gallium on the silicon site near the interface of Si<sub>3</sub>N<sub>4</sub> on polar-face GaN, 2.8 Å into the amorphous Si3N4 from interface 2, the N face, (000-1), of GaN against Si3N4, at a site bonded to 4 N by TASK (remark: one site in one model; shallow levels aren't counted) -> lowest-energy charge state with the Fermi level at the GaN valence band edge 0.00 e, stable charge state for the Fermi level at the GaN conduction band minimum -1 e
inward diffusion of H at the Si/Ti-terminated TiSi(210) surface, axes b < c < a, the most weakly bound atom of an adsorbed layer of 10.3 H atoms/nm² (10 per cell), with the others left on the surface, from its most stable site on the surface to that up to 2.15 Å deep by BEEF-vdW on rescaled rev-vdW-DF2 geometries (remark: not checked against measurements; the saddle leads to a state with another adatom moved) -> overall activation barrier E<sub>a</sub> (not ZPE-corrected) 0.67 eV
H-decorated V_N near the interface between Al<sub>2</sub>O<sub>3</sub> and GaN(0001), depth 6.2 Å in the GaN, N-polar (000-1) face against Al<sub>2</sub>O<sub>3</sub>, interface 2 by TASK (remark: one site in one model; the passivant doesn't stay bonded at the defect; the same calculation in HSE06 missed its lab check) -> Fermi level position above the GaN VBM where the stable charge state changes between +2 and 0 1.74 eV
zinc-blende GaAs [F-43m], O on As's site, net spin 0 μB at charge +1 and 1 μB at charge 0 by r²SCAN + one-dimensional multiphonon theory with HSE06 coupling (remark: one charge is never the lowest (negative U); near or past the s-wave limit, so it only shows fast capture; such values missed their lab check badly, and real capture can be far faster) -> direct multiphonon-emission cross section for conduction-band electron capture at 300 K, q = +1 4.9e-13 cm²
bare m-HfO<sub>2</sub>(-111) surface, N atom (in C4H12HfN2; bonded to 2 C and Hf) of the adsorbed product of the step Hf(NMe2)3* → Hf(NMe2)2* + NMe2* (earlier: Hf(NMe2)4 dissociates at its bond to NMe2), surface coverage 0.76 nm⁻² by r²SCAN ΔSCF on r²SCAN+rVV10 geometries (remark: not checked against measurements; the product may have lower forms) -> N 1s ΔBE (ref.: N bound to 2 C and 1 Hf in gaseous Hf[N(CH3)2]4) -0.21 eV, N 1s core-level shift in the initial-state approximation, referenced to N bonded to 2 C and Hf in gas-phase Hf[N(CH3)2]4 0.77 eV, core-hole screening contribution to the N 1s core-level shift with respect to N bound to 2 C and Hf in gas-phase TDMAH -0.98 eV
monolayer MoS2, with one top S in 16 missing, etch step CHF3(g) → CHF2 (on 1 S) + F (on 2 Mo) (CHF3 breaking its C-F bond), 1.40 nm² cell by HSE06-D3(BJ)//r²SCAN+rVV10 (remark: not checked against measurements) -> energy of the lowest-lying product found for the same dissociation relative to the separated reactants (connectivity may differ from that written) 0.83 eV
transfer of one hydrogen atom from HCOOH* to the surface, leaving HCOO*, on Rh(111) initially covered with 1.9 EtCp groups/nm², supercell area of 1.57 nm² by harmonic transition-state theory on r²SCAN+rVV10//rev-vdW-DF2 (remark: the same calculation in rev-vdW-DF2 missed its lab check on clean surfaces' barriers; any barrier to entering the layer is left out; the slab's lower magnetic state isn't used) -> log10 of the reactive sticking coefficient at 300 °C, neglecting site blocking by the layer 0.0
α-cristobalite SiO<sub>2</sub>(101) surface with 4.9 single silanol groups per nm², band of the O-H stretch of weakly hydrogen-bonded OH bonded to Si (mixed with the O-H stretch of weakly hydrogen-bonded OH bonded to La and Si; one mode per cell) at the reacting site after the step La-O-H* + Hf(NMe2)4 → La-O-Hf(NMe2)3* + HNMe2 (earlier: LaCp3 binds at O-H and loses Cp as CpH, then H2O replaces the grafted group's Cp with OH, releasing CpH (twice)), 1.6 nm² surface cell by r²SCAN+rVV10 (remark: not checked against measurements; other bonds also changed, which the equation doesn't show; the product may have lower forms) -> out-of-plane IR intensity per cell 8.4 km/mol
wurtzite GaN [P63mc], Al on Ga's site next to Ca on Ga's site, charge -1, atom: Al with 4 N at 1.83 to 1.91 Å, part of the defect by PBEsol ΔSCF on r²SCAN geometries (remark: such values missed their lab check, which had only other elements) -> Al 2p core-level shift with respect to Al_Ga in the 0 charge state -0.57 eV
Si<sub>0.5</sub>Ge<sub>0.5</sub>(100)-(2×1):H with one H per dimer atom, C atom (in C2H6In; bonded to 3 H and In; one of 2 alike) of the adsorbed product of the step Si-H* + InMe3 → Si-InMe2* + CH4, surface coverage 0.82 nm⁻² by r²SCAN+rVV10 (remark: one random arrangement of the alloy; the product may have lower forms) -> carbon–hydrogen bond length 1.09 Å, carbon–indium bond length 2.17 Å, height above the topmost non-hydrogen atom of the adsorbate-free surface 2.7 Å
MoF<sub>6</sub>(g) + 2 Al(CH<sub>3</sub>)<sub>3</sub>(g) → Mo(s) + 2 AlF<sub>3</sub>(g) + 3 C<sub>2</sub>H<sub>6</sub>(g) by RPBE//rev-vdW-DF2 (remark: this method missed its lab check, putting depositions too far uphill) -> reaction energy without zero-point or thermal corrections -7.62 eV, Gibbs free energy of reaction at 200 °C and 1 bar partial pressure of each gas -8.18 eV, Gibbs free energy of reaction at 300 °C and 1 bar partial pressure of each gas -8.34 eV, Gibbs free energy of reaction at 400 °C and 1 bar partial pressure of each gas -8.48 eV
HfO<sub>2</sub>:Be (Pca2₁, 3.12% cation-site substitution, 1.56% of O sites vacant for charge balance), ε = +2% (biaxial), (001) film, Hf<sub>31</sub>BeO<sub>63</sub> SQS supercell, uniform P reversal, spacer and polar layers trading places by r²SCAN+rVV10 (remark: not checked against measurements) -> E<sub>reversed</sub> − E<sub>initial</sub> (dopants fixed in place) 8.1 meV per formula unit, half of the polarisation reversal 2P_s along the c-axis 40.4 μC cm⁻²
a-InGaZnO<sub>4</sub> at a low density of 5.24 g/cm³, O atom (of a hydroxyl; neighbours Zn at 2.00 Å (which has 4 O), Zn at 2.06 Å (4 O), Zn at 2.11 Å (4 O); H at 0.987 Å; 0.99 Å from the defect) at interstitial H (charge +1; as a hydroxyl; nearest metals Zn at 2.4 Å, Zn at 2.4 Å, Zn at 2.7 Å, In at 2.8 Å and Ga at 2.9 Å), broadened by 1 eV, energy scale aligned to the experimental peak of ZnO by r²SCAN with half a core hole (remark: not checked against measurements; a learned potential made the glass; includes a lasting rearrangement of the glass) -> X-ray absorption cross section at the single peak of the oxygen K edge 1.48 Mb
gaseous GeF, name: fluorogermylidyne radical by binary-encounter-Bethe (BEB) theory on G0W0 levels//ωB97X-D3(BJ) (remark: not checked against measurements) -> electron energy at the ionization cross section maximum 71 eV
zinc-blende ZnS [F-43m], Be migration by the interstitial mechanism, path: the lowest for long-range travel, charge +2 by DD-r²SCAN (remark: not checked against measurements) -> activation barrier for hopping 1.39 eV, ΔV<sub>m</sub> (> 0 if the migration barrier rises under compression) 1.3 Å^3, strain derivative of the migration barrier for biaxial strain in the (001) plane (tensile positive), minimum over orientations -14 meV/%, maximum ∂E<sub>m</sub>/∂ε<sub>biax</sub> over orientations, (001) plane, tensile strain positive 3 meV/%, min. dE_m/dε over orientations (uniaxial stress ∥ [110], tensile ε > 0) -27 meV/%, maximum strain derivative of the migration barrier over orientations, uniaxial stress along [110] (tensile strain positive) 22 meV/%
non-crystalline In-Zn oxide of metal composition In:Zn = 2:1, O atom (bonded to 1 In and 3 Zn; 3.43 Å from the defect) at an O vacancy (charge +2; the missing O was bonded to 3 In and 1 Zn; nearest metals In at 2.3 Å, Zn at 2.4 Å, In at 2.7 Å, In at 2.8 Å and In at 3.0 Å) by LAK on r²SCAN geometries (remark: such values missed their lab check; a learned potential made the glass; includes a lasting rearrangement of the glass) -> ¹⁷O C_Q 1.83 MHz
Si-I, Co<sub>i</sub>-Zn<sub>Si</sub> pair, charge 0, spin 1/2, about Cs symmetry, nucleus: Co with 1 Zn at 2.40 Å and 9 Si at 2.46 to 2.84 Å, part of the defect and with the most spin by PBEsol on HSE06 geometries (remark: not checked against measurements; the ground state is unsure; may be spin-contaminated) -> quadrupolar coupling constant C<sub>Q</sub> of ⁵⁹Co 23.7 MHz
TiSi<sub>2</sub> [#70], free-standing (111) slab, 1.24 nm thick,, shortest axis a, longest axis c, slab of 20 atomic planes terminated by Si on both sides, cut 0.28 Å above the next Si plane, top face carrying an ordered N layer at 4.4 atoms nm⁻² by RPBE on rescaled r²SCAN geometries -> N(E<sub>F</sub>) per atom of the conductor 0.459 states/(eV atom)
amorphous In-Zn oxide (In:Zn = 5:1), O atom (bonded to 4 In; 3.49 Å from the defect) at an O vacancy (charge 0; the missing O was bonded to 3 In; nearest metals In at 2.3 Å, In at 2.3 Å, In at 2.4 Å, In at 2.8 Å and In at 3.2 Å) by r2SCAN meta-GGA (remark: such values missed their lab check; a learned potential made the glass) -> ¹⁷O C_Q 1.72 MHz, η<sub>Q</sub> 0.80
cleavage of the Si–O bond in Si(CH<sub>3</sub>)(OH)<sub>2</sub>-OSiH<sub>3</sub>, a molecular model of low-k organosilicate glass, by aqueous HF, without additional explicit water molecules, etchant 1 mol L⁻¹, associative route by ωB97M-V/C-PCM//B3LYP-D4 (remark: this method missed its lab check) -> ΔG‡ at 25 °C (maximum rise in G from the reactants or any prior minimum) 102.0 kJ/mol, log10(k<sub>Eyring</sub>/s⁻¹) per bond at 25 °C with 1 mol/L etchant -5.1
reaction Ti(N(CH3)2)2Cl2* + SiH3* → Ti(N(CH3)2)2Cl* + SiH3Cl* on Si/Ti-terminated Ti5Si3(0001) by rev-vdW-DF2 (remark: this method missed its lab check; the program warned about an electronic state; the barrier may be too low, as DFT didn't follow the whole path; the barrier may be far too high, as the path may not begin at the reactant's lowest pose) -> activation energy relative to the separately adsorbed reactants 0.92 eV
elementary step Mo(NH3)(CO)4* → Mo(CO)4* + NH3* on the Mo/N termination of β-Mo2N(001) by harmonic transition-state theory on rev-vdW-DF2 (remark: this method missed its lab check on barriers; only an estimate, as no saddle converged) -> base-10 logarithm of the forward reaction rate constant in s⁻¹ at 200 °C 6.6, base-10 logarithm of the forward reaction rate constant in s⁻¹ at 300 °C 7.7, base-10 logarithm of the forward reaction rate constant in s⁻¹ at 400 °C 8.5
amorphous Ga-Zn oxide (Ga:Zn = 1:2), Ga atom (neighbours O at 1.79, 1.85, 1.86 and 1.90 Å; nearest metal Ga at 2.77 Å), defect-free, quenched sample 6 by r²SCAN ΔSCF (remark: not checked against measurements; a learned potential made the glass) -> Ga 2p core-level shift (CLS) from the mean Ga binding energy in the pristine film -0.18 eV
Br_Se-substituted γ-InSe (R3m) at an Br fraction of 3.12% on the Se site, 5.3×10²⁰ cm⁻³, bulk layered crystal, charge-neutral dopants in a periodic supercell, site adjacent to 3 In (upper half of its layer in z), lattice of the undoped host from r2SCAN+rVV10, local symmetry 3m, spin-orbit omitted by LAK on r²SCAN+rVV10 geometries (remark: not checked against measurements; another form is close in energy, and other methods may prefer it) -> impurity scattering potential for electrons (rms matrix element times cell volume) at q = 0.94 Å⁻¹ and 0.76 eV from the conduction band edge 61 eV Å³